Calculated properties

formula  space group  case  functional  remark  result
ZrSi (zirconium monosilicide)  Cmmm  -  PET-OMat-S (machine-learned potential)  -  lowest zone-center optical phonon frequency (negative if imaginary) 123.2 1/cm
CdCl2  R-3m  -  rev-vdW-DF2  -  lowest zone-center optical phonon frequency (negative if imaginary) 127.5 1/cm
ZrPdSn  F-43m  -  r²SCAN  -  lowest zone-center optical phonon frequency (negative if imaginary) 173.3 1/cm
Sr2ZnN2  I4/mmm  biaxially strained by -1% in the (100) plane  GGA-PBEsol  -  lowest zone-center optical phonon frequency (negative if imaginary) 107.8 1/cm
PtSe2  -  sheet, +2% biaxial strain in its plane  GFN1-xTB (tight binding)  -  lowest zone-center optical phonon frequency (negative if imaginary) 145.4 1/cm
ordered Hf0.5Zr0.5O2  P-4m2  -  CHGNet 0.3.0 (machine-learned potential)  -  lowest zone-center optical phonon frequency (negative if imaginary) -46.54 1/cm
CrSi2  P6422  -0.75% biaxial strain in the (0001) plane  GGA-PBEsol  -  lowest zone-center optical phonon frequency (negative if imaginary) 207.7 1/cm
LiH  P63/mmc  -  GGA-PBEsol  -  lowest zone-center optical phonon frequency (negative if imaginary) 355.0 1/cm
TaCoAl2  I4/mmm  -  PET-OMat-S (machine-learned potential)  not the ground state  lowest zone-center optical phonon frequency (negative if imaginary) 133.2 1/cm
cubic perovskite cesium calcium chloride  Pm-3m  biaxially strained by +3% in the (110) plane  r2SCAN+rVV10  -  lowest zone-center optical phonon frequency (negative if imaginary) 39.54 1/cm
Al3PAs2  I-4m2  -  optB88-vdW  -  lowest zone-center optical phonon frequency (negative if imaginary) 95.86 1/cm
AgBiNb4O12  P-1  -  SevenNet-0 (machine-learned potential)  -  lowest zone-center optical phonon frequency (negative if imaginary) 49.75 1/cm
Ge  P43212  +1.2% uniaxial strain along [110]  GGA-PBE  -  lowest zone-center optical phonon frequency (negative if imaginary) 49.76 1/cm
CrNbO4  Cmcm  -  PET-OMat-S+D3(BJ) (machine-learned potential)  not the ground state  lowest zone-center optical phonon frequency (negative if imaginary) 133.0 1/cm
B20 CoSi  P213  -  RPBE  -  lowest zone-center optical phonon frequency (negative if imaginary) 191.9 1/cm
ordered Cs0.5Rb0.5Cl  P-3m1  -  GGA-PBE  -  lowest zone-center optical phonon frequency (negative if imaginary) 42.58 1/cm
NiAs-type magnesium telluride  P63/mmc  biaxially strained by +2% in the (10-10) plane  revPBE  -  lowest zone-center optical phonon frequency (negative if imaginary) 81.14 1/cm; average electronic part of the relative permittivity 8.866; isotropically averaged refractive index n(λ → ∞) 2.978
CdSiCS  P3m1  uniaxially strained by -0.5% along [0001]  SevenNet-0 (machine-learned potential)  -  lowest zone-center optical phonon frequency (negative if imaginary) 96.28 1/cm
ordered In0.5Ga0.5P0.5As0.5  R3m  biaxially strained by -0.75% in the (0001) plane  LDA  -  lowest zone-center optical phonon frequency (negative if imaginary) 53.61 1/cm
ordered Hg0.25Zn0.75S  P3m1  biaxially strained by -0.75% in the (0001) plane  GGA-PBE  -  lowest zone-center optical phonon frequency (negative if imaginary) 29.60 1/cm
ScBa2BiO6  P4/mmm  -  MACE-MPA-0 (machine-learned potential)  -  lowest zone-center optical phonon frequency (negative if imaginary) 67.81 1/cm
NbWCo4  F-43m  -  PET-OMat-S (machine-learned potential)  -  lowest zone-center optical phonon frequency (negative if imaginary) -56.57 1/cm
FeCo2Pd  P-6m2  -  PET-OMat-S (machine-learned potential)  -  lowest zone-center optical phonon frequency (negative if imaginary) 74.73 1/cm
BaSi (barium monosilicide)  Cmcm  pressurized to 1 GPa  GGA-PBE  -  lowest zone-center optical phonon frequency (negative if imaginary) 74.90 1/cm